- O2 adsorbed on fluorinated monoclinic HfO2(001), with 7.6 bridging F per nm², coverage 0.95 per nm², intact: r2SCAN+rVV10 (remark: one of several forms of this termination; the surface is metastable, as it has a lower form) shortest O(adsorbate)-Hf(surface) bond length 2.65 angstrom, maximum adsorption-induced O–O bond length change -0.001 angstrom